compound; symmetry; method; remark; maximum zone-center phonon frequency (no LO-TO splitting) [cm-1]
Ga16Ru7Sc6; Fm-3m; DFT-r2SCAN; "has imaginary modes; without LO-TO splitting"; 274